DFT results

According to MACE-MPA-0 (machine-learned potential), a neutral copper monovacancy in C15 MgCu2 (24-atom cell, Mg-rich growth conditions) has a defect formation energy of 0.83 eV.

According to PBE, a neutral nitrogen monovacancy (site 3 of 4) in Ge2SiN4 (No. 160) (28-atom simulation cell, with respect to the elemental phases) has a defect formation energy of 3.35 eV.

At the MS2 level, a neutral sulfur monovacancy (site 4 of 6) in Cd5HgS6 (No. 6) (24-atom simulation cell, with respect to the elemental phases) (remark: doubtful: it includes the strain energy of another functional's geometry) shows a defect formation energy of 1.91 eV.

At the PBE level, a neutral chlorine monovacancy (10-fold site) in KLaCl4 (No. 166) (24-atom simulation cell, with respect to the elemental phases) shows a defect formation energy of 3.71 eV.

At the PET-OMat-S (machine-learned potential) level, a neutral Ru vacancy in TiRu2Al (P4/mmm) (32-atom cell, from the pure elements) shows a defect formation energy of 2.25 eV.

According to PET-MAD-S 1.6 (machine-learned potential), a neutral silicon monovacancy in Sr5Si2Se (No. 123) (32-atom simulation cell, with respect to the elemental phases) has a defect formation energy of 0.36 eV.

At the BLYP level, the neutral copper interstitial in cubic manganese(III) oxide (40-atom cell, Mn-rich growth conditions) (remark: doubtful: it includes the strain energy of another functional's geometry) shows a defect formation energy of 3.86 eV.

At the PBEsol level, a neutral oxygen monovacancy (site 3 of 4) in BaPbZr2O6 (No. 38) (30-atom simulation cell, with respect to the elemental phases) shows a defect formation energy of 4.91 eV.

At the r2SCAN+rVV10 level, neutral antisite silicon on the carbon sublattice in Si2CGe (No. 156) (36-atom simulation cell, with respect to the elemental phases) (remark: doubtful: it includes the strain energy of another functional's geometry) shows a defect formation energy of -0.87 eV.

According to r2SCAN+rVV10, a neutral Mo vacancy (site 2 of 2) in CaPbMo2O8 (I-4) (24-atom cell, from the pure elements) (remark: doubtful: it includes the strain energy of another functional's geometry) has a defect formation energy of 15.28 eV.

At the PBEsol level, a neutral niobium monovacancy in A15 niobium-tin (No. 223) (32-atom cell, Sn-rich growth conditions) shows a defect formation energy of 1.80 eV.

According to PBEsol, a neutral lithium monovacancy in LiMnAs (No. 129) (24-atom simulation cell, with respect to the elemental phases) has a defect formation energy of 1.34 eV.

At the PBEsol level, a neutral scandium monovacancy in Y2ScAlN4 (No. 160) (32-atom simulation cell, with respect to the elemental phases) (remark: doubtful) shows a defect formation energy of 9.58 eV.

According to PBE, a neutral oxygen monovacancy (site 4 of 4) in Hf2SnSiO8 (No. 35) (24-atom simulation cell, with respect to the elemental phases) has a defect formation energy of 3.80 eV.

According to PBEsol, a neutral carbon monovacancy (site 1 of 2) in 4H-silicon carbide (32-atom cell, Si-rich growth conditions) has a defect formation energy of 3.49 eV.

At the PET-OMat-S (machine-learned potential) level, a neutral nitrogen monovacancy (site 3 of 4) in GeSi2N4 (No. 11) (28-atom simulation cell, with respect to the elemental phases) shows a defect formation energy of 4.03 eV.

According to MACE-MPA-0 (machine-learned potential), a neutral P-on-Mo antisite (site 2 of 2) in MoP (P63/mmc) (32-atom cell, Mo-rich) has a defect formation energy of 4.79 eV.

According to WC, a neutral bismuth monovacancy in Bi3Sb5 (No. 160) (32-atom cell, Bi-rich growth conditions) has a defect formation energy of 1.67 eV.

At the MACE-MPA-0 (machine-learned potential) level, a neutral Ge vacancy in a sheet of GeBi2Se2Te2 (28-atom cell, from the pure elements) shows a defect formation energy of 1.02 eV.

At the rVV10 level, the neutral oxygen interstitial in ZrMoSe4 (No. 187) (24-atom simulation cell, with respect to the elemental phases) shows a defect formation energy of -2.64 eV.

At the PET-OMAD-S (machine-learned potential) level, a neutral Ge vacancy in GeS (R3m) (32-atom cell, S-rich) shows a defect formation energy of -0.35 eV.

At the PBEsol level, a neutral Ca vacancy in CaF2 (Fm-3m) (48-atom cell, F-rich) shows a defect formation energy of 2.01 eV.

According to RPBE, a neutral Nb-on-Ta antisite in TaNbN (P3m1) (27-atom cell, from the pure elements) (remark: doubtful: it includes the strain energy of another functional's geometry) has a defect formation energy of 0.00 eV.

According to SevenNet-0 (machine-learned potential), neutral antisite tin on the magnesium sublattice in a sheet of SnMgTiTe4 (28-atom simulation cell, with respect to the elemental phases) has a defect formation energy of 0.46 eV.